First-principles data

formula & symmetry & system & functional & remark & result \\
\hline
titanium difluoride (TiF$_2$) & R3m & - & PBEsol+DMFT & - & maximum PM-phase persistent d-shell moment 0.018 Bohr magnetons; maximum equal-time d-shell moment 1.418 Bohr magnetons \\
Mg3Pb4S7 & R-3m & +1.5% uniaxial strain along [0001] & PBEsol & without LO-TO splitting & maximum zone-center phonon frequency (no LO-TO splitting) 325 cm^-1 \\
Tl2HgSiSe4 & I-42m & +2.4% shear strain between [110] and [001] & HSE06 & - & mean nearest-neighbor separation 2.610 Å; shortest Tl–X distance (X in the first shell) 3.357 Å; distance from Tl to its farthest first-shell neighbor 4.099 Å \\
V$_4$FeNi & P4/mmm & - & PBEsol & - & magnetic moment per atom 0.19 μB/atom \\
Ti3Ni2Ga & P4/mmm & - & SOGGA11 & - & density of states within about 0.4 eV of the Fermi energy 1.203 states/eV per atom \\
Zr$_6$CoSe$_2$ & P-62m & - & PBEsol & - & computed VBM–CBM gap 0.00 eV \\
Nb$_4$GePN$_2$ & P-6m2 & - & r²SCAN+rVV10 & - & mean atomic volume 13.9 Å3/atom \\
VCu$_2$ & Immm & - & HSE06 & without LO-TO splitting & maximum zone-center phonon frequency (no LO-TO splitting) 257 cm^-1 \\
La2FeAlO6 & I4/m & - & r²SCAN+rVV10 & not the ground state & mean atomic volume 11.4 Å3/atom \\
trigonal MgLaAu2Zn2 & P-3m1 & - & vdW-DF2 & - & C$_{33}$ 74.56 GPa; C$_{44}$ 5.72 GPa; VRH Poisson's ratio 0.399 \\
W3Te5Se & Cm & on the lattice of W3Te5S & r²SCAN+rVV10 & without LO-TO splitting & maximum zone-center phonon frequency (no LO-TO splitting) 262 cm^-1 \\
In$_4$GaN$_2$Sb$_3$ & R3m & - & optB88-vdW & - & density of states within about 0.2 eV of the Fermi energy 0.202 states/eV per atom \\
Zr$_2$PtNiGe$_2$ & P-4m2 & - & r2SCAN & - & computed VBM–CBM gap 0.51 eV \\
Hf6PtAl2 & P-62m & -1% biaxial strain in the (11-20) plane & r2SCAN & - & mean atomic volume 19.9 Å3/atom \\
Ti$_4$MoAl$_3$ & I4/mmm & - & PBEsol & - & E$_f$ -0.36 eV/atom \\
Mg3Zn2O5 & C2/m & - & MACE-MPA-0 (machine-learned potential) & - & mean atomic volume 9.9 Å3/atom \\
lithium aluminum telluride (LiAlTe$_2$) & I4/mcm & - & SG4 & - & mean atomic volume 25.3 Å3/atom \\
LiSr$_2$AgAs$_2$ & P-6m2 & - & MACE-MPA-0 (machine-learned potential) & - & bulk modulus K 47 GPa \\
Mo$_8$CrW & P-1 & - & PBEsol & - & bulk modulus K 283 GPa \\
YSbO$_3$ & R3m & under an applied pressure of 1.5 GPa & SG4 & - & lowest zone-center optical phonon frequency (negative if imaginary) 127.8 cm^-1; mean high-frequency relative permittivity 4.115; direction-averaged n(0) 2.029; birefringence Δn (n$_e$ − n$_o$) -0.081 \\
PdPtH$_6$ & R-3 & (10-10) plane strained biaxially by +0.8% & HSE06 & - & lowest zone-center optical phonon frequency (negative if imaginary) 148.9 cm^-1 \\
Au$_4$AgIn & C2/m & - & optB86b-vdW & - & density of states within about 0.2 eV of the Fermi energy 0.314 states/eV per atom \\
ordered Mg$_{0.5}$Zn$_{0.5}$Ag & P4/mmm & - & PBEsol & - & intrinsic resistivity at 300 K 5.0 micro-ohm cm \\
Sn2SiGeSe6 & R3 & - & vdW-DF3-opt1 & - & E$_f$ -0.22 eV/atom \\
YScAl2N4 & C2/m & - & MACE-MPA-0 (machine-learned potential) & - & E$_f$ -1.40 eV/atom \\
Mg$_6$TiO$_8$ & Fm-3m & +0.75% uniaxial deformation along [001] & HSE06 & - & mean atomic volume 10.0 Å3/atom \\
BaY2S2Se2 & Cccm & - & r2SCAN & - & mean atomic volume 32.1 Å3/atom \\
PbCd$_2$SSe$_2$ & P-3m1 & - & TM & - & E$_f$ -0.55 eV/atom \\
LaAlSeS & Pm & - & mBEEF & - & E$_f$ -1.49 eV/atom \\
CaMg$_3$H$_4$N$_4$ & P2 & - & PBEsol & - & bulk modulus K 70 GPa \\
magnesium cyanamide (MgCN$_2$) & R-3m & (11-20) plane strained biaxially by +2% & HSE06 & - & computed minimum vertical band gap 5.888 eV \\
SrLaPSe & R3m & - & PET-MAD-S 1.6 (machine-learned potential) & without LO-TO splitting & maximum zone-center phonon frequency (no LO-TO splitting) 236 cm^-1 \\